Computed values

amorphous SiO2 with a methylated surface, used as a model of SiOCH, having 2.8 Si-CH3 and 1.4 OH per square nanometer, reaction OH* + APTES → C9H22NO3Si* + H2O (APTES = (3-aminopropyl)triethoxysilane), 1.45 nm² surface unit cell, gas-phase pressure of 10 Pa; transition-state theory on optB88-vdW//r²SCAN+rVV10 (remark: r2SCAN+rVV10 missed its lab check on sticking probabilities; one patch of a glass that a learned potential made; the slab may have a lower form; with estimated vibrations); log k (base 10, k in s⁻¹) for the surface reaction from the adsorbed state at 250 °C: -4.0